First-principles data

the study of a defect (r2SCAN, against HSE06's band edges, with one trapped carrier's self-interaction removed) predicts that a Si dopant on a P site in monoclinic BiCaO₅P in #14 has a defect's formation energy in mid-gap, under the growth that favours it of 0.51 eV.

the study of a defect (r2SCAN+rVV10, against HSE06's band edges, with one trapped carrier's self-interaction removed) gives a Zr dopant on an In site in monoclinic F₇InSn in #4 a defect's formation energy in mid-gap, under the growth that favours it of -1.92 eV.

the study of a defect (r2SCAN, against HSE06's band edges) predicts that interstitial H in Cu2ZnSiTe4 in I-4 has a defect's formation energy in mid-gap, under the growth that favours it of 1.61 eV.

the study of a defect (r2SCAN, against HSE06's band edges) gives an In dopant on a Cd site in monoclinic Cd₄Cu₂Ga₃LiSe₁₀ in #5 a defect's formation energy in mid-gap, under the growth that favours it of -0.60 eV.

the study of a defect (r2SCAN, against HSE06's band edges) predicts that a Ni interstitial in orthorhombic HfO₄Sr₂ in #61 has a defect's formation energy in mid-gap, under the growth that favours it of 2.52 eV and a mid-gap cost of interstitial Ni from its element of 2.52 eV.

the study of a defect (r2SCAN, against HSE06's band edges) predicts that a Mn dopant on a Sn site in inverse spinel Mg₂O₄Sn in #74 has a defect's formation energy in mid-gap, under the growth that favours it of 0.46 eV.

the study of a defect (r2SCAN+rVV10, against HSE06's band edges) gives a Sb dopant on a Te site in wurtzite BeTe in #186 a defect's formation energy in mid-gap, under the growth that favours it of 0.20 eV.

the study of a defect (r2SCAN, against HSE06's band edges) predicts that a H interstitial in tetragonal AgAlTe₄Zn₂ in #82 has a defect's formation energy in mid-gap, under the growth that favours it of 1.93 eV.